{"formula": "VSnO4", "sg": "I4_1md", "case": "↑↓↑↓ spin order", "xc": "PBEsol+U", "net spin moment [Bohr magnetons per atom]": 0.00}